DFT results

Compound & Symmetry & Method & Remark & Result \\
\hline
cubic YbPt & Pm-3m, No. 221 & r2SCAN+rVV10 & - & mass density 15.30 g cm⁻³; energy relative to competing phases 17 meV/atom; cohesive energy per atom 5.35 eV atom⁻¹; N(EF) 2.20 per eV per atom \\
NbN on GaN with a 14-plane AlN interlayer (strain −2.4%, indium in plane no. 4 of the channel) & - & PBE & planes in order from the GaN & areal carrier density 32.0 10¹²/cm²; mean value of the barrier height 1.79 eV; buckling height of the least buckled nitride plane 0.61 Å; depth of the channel electron gas 8.07 Å; subband energy separation 1.17 eV \\
rhombohedral LiIn2NbO6 & R3, No. 146 & r2SCAN+rVV10 & - & mass density 5.98 g cm⁻³; cohesive energy per atom 5.38 eV atom⁻¹ \\
Ga-doped SiGe (20% Ge, [Ga] = 10^19.4 cm⁻³) grown at 650 °C & - & HSE (25% exact exchange in Si, 33% in Ge) & - & acceptor ionization energy EA 0.0430 eV \\